Computed values

Within r²SCAN, H7Na5O18Se4 (#2) is found to have an elastic stiffness C24 of 3.2 GPa, an elastic stiffness C25 of 2.7 GPa, an elastic stiffness C26 of -2.4 GPa, an elastic stiffness C34 of 1.3 GPa, an elastic stiffness C35 of 4.2 GPa and an elastic stiffness C36 of 1.5 GPa. Within r²SCAN, the Mg-Zn-In compound Mg4ZnIn5 (#2) is found to have an elastic stiffness C44 of 15.2 GPa, an elastic stiffness C55 of 16.2 GPa, an elastic stiffness C66 of 18.9 GPa, an elastic stiffness C14 of -3.5 GPa, an elastic stiffness C15 of -2.1 GPa and an elastic stiffness C16 of 4.6 GPa. Within r2SCAN+rVV10, La6S3Se2Te (#12) is found to have an elastic stiffness C11 of 174 GPa, an elastic stiffness C12 of 24.3 GPa, an elastic stiffness C13 of 31.4 GPa, an elastic stiffness C22 of 126 GPa, an elastic stiffness C23 of 80.0 GPa and an elastic stiffness C33 of 119 GPa. C13H15AlN2 (#2) was studied in r2SCAN+rVV10, where its elastic stiffness C11 equals 16.3 GPa, its elastic stiffness C12 equals 7.0 GPa, its elastic stiffness C13 equals 6.6 GPa, its elastic stiffness C22 equals 22.8 GPa, its elastic stiffness C23 equals 7.5 GPa and its elastic stiffness C33 equals 24.0 GPa. Within r²SCAN, LaZn2P2 (lanthanum zinc phosphide) (#164) is found to have an elastic stiffness C11 of 131 GPa, an elastic stiffness C12 of 37.5 GPa, an elastic stiffness C13 of 71.3 GPa, an elastic stiffness C33 of 136 GPa, an elastic stiffness C44 of 45.5 GPa and an elastic stiffness C14 of 15.2 GPa. the Ba-Sr-Cu-Al compound BaSrCuAl (#160) was studied in r2SCAN+rVV10, where its elastic stiffness C11 equals 24.8 GPa, its elastic stiffness C12 equals 16.1 GPa, its elastic stiffness C13 equals 7.7 GPa, its elastic stiffness C33 equals 26.6 GPa, its elastic stiffness C44 equals 3.7 GPa and its elastic stiffness C14 equals 2.2 GPa. AgO8S2Sn (#148) was studied in r²SCAN, where its elastic stiffness C15 equals -0.7 GPa. Within r²SCAN, Zr2Pd2AlSb (zirconium palladium aluminum antimonide) (#122) is found to have an elastic stiffness C11 of 196 GPa, an elastic stiffness C12 of 96.2 GPa, an elastic stiffness C13 of 94.5 GPa, an elastic stiffness C33 of 192 GPa, an elastic stiffness C44 of 68.0 GPa and an elastic stiffness C66 of 67.4 GPa.